RaPbO3 (Pm-3m) by DFT-r2SCAN -> E$_f$ -1.85 eV atom⁻¹
PdCd$_4$ (Im-3m, cubic) by DFT-r2SCAN -> E$_f$ -0.18 eV atom⁻¹
Sc$_3$CuO (R-3c, rhombohedral) by r2SCAN+rVV10 -> E$_f$ -1.50 eV atom⁻¹
OsSbP (P2$_1$/c, monoclinic) by r2SCAN+rVV10 -> E$_f$ -0.26 eV atom⁻¹
Ti$_3$As (Pm-3n, cubic) by DFT-PBEsol -> E$_f$ -0.56 eV atom⁻¹
ZnInGa$_3$ (I4mm, tetragonal) by DFT-r2SCAN -> E$_f$ 0.05 eV atom⁻¹
PtGaGe (Pnma, orthorhombic) by DFT-PBEsol -> E$_f$ -0.49 eV atom⁻¹
Na2ZnSiO4 (Pc) by r2SCAN+rVV10 -> E$_f$ -2.37 eV atom⁻¹
Ac$_2$Zr$_3$O$_9$ (P-3c1, trigonal) by DFT-r2SCAN -> E$_f$ -3.70 eV atom⁻¹
YThSe$_2$ (R-3m, rhombohedral) by DFT-PBEsol -> E$_f$ -1.72 eV atom⁻¹
NaCdBi (F-43m, cubic) by DFT-r2SCAN -> E$_f$ -0.31 eV atom⁻¹
KNa2AlH6 (R3) by DFT-PBEsol -> E$_f$ -0.22 eV atom⁻¹
Sc2BC2 (I4/mmm) by DFT-r2SCAN -> E$_f$ -0.70 eV atom⁻¹
CsPdBi (Cmcm), no spin by r2SCAN+rVV10 -> E$_f$ -0.41 eV atom⁻¹
Y$_2$MgCu$_2$ (Cmmm, orthorhombic) by DFT-r2SCAN -> E$_f$ -0.23 eV atom⁻¹
Cs$_2$Bi$_2$ZnS$_5$ (Pnma, orthorhombic) by r2SCAN+rVV10 -> E$_f$ -0.96 eV atom⁻¹